Calculated properties

[DFT-HSE06] PtLaO3 (space group Pbcm, #57): valence band DOS mass = 10 mₑ, Nv at 300 K = 8.5e+20 cm^-3
[DFT-r2SCAN] Be12Mo (space group I4/mmm, #139): optical dielectric constant (real part, 633 nm) = -3.8, imaginary dielectric function ε2(633 nm) = 14
[DFT-r2SCAN] CuHf2BaP4 (space group Cmcm, #63): per-atom electron population of the occupied Ba(5p) states = 6.0, barycentre of the filled part of the Ba 5p band referenced to the Fermi energy = -12.86 eV, per-atom electron population of the occupied Hf(5d) states = 2.9, per-atom electron population of the occupied Cu(3d) states = 9.6, barycentre of the filled part of the Cu 3d band referenced to the Fermi energy = -3.46 eV, per-atom electron population of the occupied P(3p) states = 4.1
[DFT-r2SCAN] LaNiSi (space group I41md): reflectivity at 450 nm = 40 %, reflectivity at 550 nm = 49 %, reflectivity at 633 nm = 57 %, reflectivity at 650 nm = 57 %
[r²SCAN+rVV10] C16H15NO8 (space group P-1, #2): shortest H–O distance = 0.98 Å, shortest H–N distance = 1.02 Å, shortest C–H distance = 1.08 Å, shortest C–O distance = 1.22 Å, nearest-neighbour C–C distance = 1.39 Å
[DFT-r2SCAN] Ca2RhIr3Ga4 (space group P-4m2) (remark: metallic, and in good metals electrons carry most of the heat): B/G ratio = 3.80, speed of longitudinal sound waves = 4.28 km s⁻¹, transverse elastic wave velocity vt = 1.89 km s⁻¹, Debye-averaged speed of sound = 2.13 km s⁻¹, Debye temperature (ΘD) = 242 K, κ_min = 0.65 W/m-K
[DFT-r2SCAN] Ga2PtCo (space group P4/mmm, #123): perceptual lightness L* = 72, color coordinate a* = 1, CIELAB yellow-blue coordinate b* = -3, chroma in the CIE L*a*b* colour space = 3
[DFT-r2SCAN] HgCaLi (space group Cmcm, #63): imaginary part of the interband dielectric function at 0.5 eV = 65, imaginary part of the interband dielectric function at 0.75 eV = 70, imaginary part of the interband dielectric function at 1 eV = 49, imaginary part of the interband dielectric function at 1.25 eV = 24, imaginary part of the interband dielectric function at 1.5 eV = 17, imaginary part of the interband dielectric function at 2 eV = 9.8
[r²SCAN+rVV10] Mg2GeSe4 (space group I-42m, #121): effective mass of electrons in the (001) plane = 0.59 mₑ, conduction-band effective mass along c = 0.47 mₑ
[r²SCAN+rVV10 shifted to the HSE06 gap] C17H13NO4Ti (space group P21): refractive index nb at 589 nm = 1.95, index of refraction at 589 nm along a principal axis tilted 24° from a = 1.96, RI at 589 nm (17° from the c axis) = 2.01
[DFT-r2SCAN] SnRh6Sb (space group Fm-3m, #225), 119Sn Mössbauer resonance: Sn isomer shift relative to CaSnO3 or SnO2 = 1.31 mm/s, Mössbauer quadrupole splitting of tin = 0.00 mm/s
[DFT-r2SCAN] Au3Sb2 (space group C2/c, #15): mean Bader atomic volume of gold = 23.7 Å³, mean Bader atomic volume of antimony = 24.4 Å³
[DFT-r2SCAN] Eu2SnO4 (space group Pbam): rigidity modulus = 53.3 GPa, Young's modulus = 139 GPa, Poisson coefficient = 0.31, ρ_calc = 7.94 g cm⁻³, incompressibility K = 120 GPa, universal anisotropic index = 0.32
[DFT-r2SCAN] Np3NaRb4O12 (space group Im-3m, #229): electron effective mass mn* (density of states) = 24 mₑ, effective density of states in the conduction band at 300 K = 2.9e+21 cm^-3, energy distance to the next-lowest conduction band with the same spin orientation = 0.47 eV, valence band DOS mass = 26 mₑ, Nv at 300 K = 3.3e+21 cm^-3, ΔE to next VB (same spin) = 0.66 eV
[r²SCAN+rVV10] C11H11NO4 (space group P-1, #2): energy spacing of the two uppermost valence bands = 0.30 eV
[DFT-r2SCAN] Sn4Pd6Y (space group P-6m2, #187): Fermi-level density of states = 0.55 per eV per atom